r²SCAN+D4 run on Na2LaTlI6 [R3] finished: calculated minimum direct band gap = 3.176 eV
MN12-SX run on alpha-beryllium monoxide finished: calculated minimum direct band gap = 9.590 eV; vs observed: band gap 10.59 eV (wurtzite)
HSE run on BaSrGa4O8 [P-31m] finished: calculated minimum direct band gap = 4.590 eV
HSE run on Ba1 Br2 Cl2 Cs2 [I4/mmm] finished: calculated minimum direct band gap = 5.413 eV
DD-r²SCANH run on K1 S1 Tl1 [P3m1], in the RbTlS lattice finished: calculated minimum direct band gap = 2.783 eV
HSE run on Zn2GeO4 [Cmmm] finished: calculated minimum direct band gap = 3.070 eV; vs observed: Zn2GeO4 (R-3): band gap 4.68 eV
GGA-PBEsol run on Sc4TiO8 [C2/m], +0.75% biaxial strain in the (010) plane finished: calculated minimum direct band gap = 3.015 eV
N12 run on BaPb2F6 [Immm] finished: calculated minimum direct band gap = 5.228 eV
r²SCAN run on Mg3 O4 Zn1 [P3m1], biaxially strained by +1.5% in the (0001) plane finished: calculated minimum direct band gap = 2.671 eV
r²SCAN0 run on Sc5Ga3N8 [Pmmm], on the lattice of Sc5In3N8 finished: calculated minimum direct band gap = 2.864 eV
SCAN run on Cd1 Mg1 Se1 Te1 [R3m], external pressure of 2 GPa finished: calculated minimum direct band gap = 1.481 eV
MGGAC run on Al2 Ga2 S3 Se2 Te1 [P1] finished: calculated minimum direct band gap = 2.957 eV